Formula & System & Theory & Remark & In 3d5/2 core ionization energy (relative to the vacuum level of the surface with no adsorbate, calibrated using one experimental peak) [eV] \\
\hline
In$_{2}$O$_{3}$(111) (bixbyite, clean surface) & surface In atom (bonded to 5 O, and to Cl of the adsorbate; 0.9 Å below the adsorbate-free surface's top heavy atom) beside intact adsorbed HfCl4, coverage 0.56 per nm² & PBEsol ΔSCF on r2SCAN+rVV10 geometries & its lab check passed, but had no case like this; partly dissociated, with a bond stretched by over 18%; its calibration, in a metal, may not carry over; at best metastable, as a reacted form is lower & 449.49 \\